DFT results

According to PET-MAD-S 1.6 (machine-learned potential), SiSn (#51) (-3.6% biaxial strain in the (100) plane, other dimensions held) has a strain energy per atom of 33.28 meV per atom and a mean in-plane stress (negative in compression) of -5.918 GPa.